Within r2SCAN, a free-standing 1.07 nm thick (001) film of TiSi2 (Fddd) (with a the shortest axis and c the longest, 5 atomic layers, with 5.1 Cl atoms/nm² adsorbed in an ordered layer on the top face) is found to have an adsorption height of Cl relative to the highest film atom of 2.24 Å and a shortest Cl–Ti adsorbate–substrate distance of 2.24 Å.